Computed values

| formula | space group | system | functional | remark | result |
|---|---|---|---|---|---|
| BaMg3O4 | Pm-3m | - | PBEsol | doubtful: the cell and its end members may not have kept one structure | E_mix (ref. MgO and BaO, both Fm-3m) 629.2 meV atom⁻¹ |
| MnCd3O4 | Pmmm | with the lattice vectors of MgCd3O4 | r²SCAN | - | net magnetization 0.62 μ_B/atom |
| IST | P-3m1 | - | PBEsol | - | ρλ figure of merit for c-axis transport 18.00 10⁻¹⁶ Ω m² |
| BaSrMg4As4 | C2/m | - | WC | - | hole effective mass (harmonic mean over directions) 0.241 m₀ |
| Ti2InC | R3m | - | HSE06 | - | mean atomic volume 14.9 A^3/atom |
| dicalcium cuprate | Immm | (100) plane strained biaxially by +2%, remaining dimensions unchanged | r²SCAN | - | density of states within about 0.2 eV of the Fermi energy 0.119 states/eV per atom; strain-induced change in total energy 11.65 meV atom⁻¹; average of the two in-plane principal stresses (tension taken as positive) 7.158 GPa |
| Ni5Ag3 | Cmmm | with the lattice vectors of Pd5Ag3 | WC | - | spin polarisation of the electronic states near the Fermi level -76.59 %; largest atomic spin magnetic moment 0.662 μ_B |
| Y3Ag2Al | P4/mmm | - | HSE06 | - | density of states within about 0.4 eV of the Fermi energy 0.488 states/eV per atom |